Calculated properties

| Compound | Symmetry | Case | Functional | Result |
|---|---|---|---|---|
| (100)-oriented cubic La3Bi5O12 surface | I-43m | half a layer of La2Bi4 termination above Bi, from the bulk band edges | HSE06 hybrid DFT | VBM depth below vacuum 5.26 eV |
| (001)-oriented orthorhombic CaMgSnO4 surface | Imma | Sn2O4 termination above Ca, from the bulk band edges | r2SCAN meta-GGA | VBM depth below vacuum 6.55 eV |
| (010)-oriented 6H-SrIrO3 surface | - | half a layer of SrIrO termination above 2 O | r2SCAN meta-GGA | magnetization integrated within the sphere around each topmost Ir atom 0.02 Bohr magnetons |
| hexagonal ScPdGe | P-62m | V_Sc^×, Sc-rich regime | r2SCAN meta-GGA | unrelaxed defect formation energy 3.64 eV; change in total magnetic moment 0.0 Bohr magnetons |